DFT results

With r2SCAN+U, we obtain for V2Fe2O7 in No. 12 a bulk modulus of 117 GPa.
With DFT (r2SCAN), we obtain for KCa12Si4O26S2F in No. 166 a bulk modulus of 93 GPa.
With DFT (r2SCAN), we obtain for Sr4GeN4 in No. 14 a bulk modulus of 71 GPa.
Calculations on BaAu4Sn12 in Im-3 with DFT (r2SCAN) yield a bulk modulus of 67 GPa.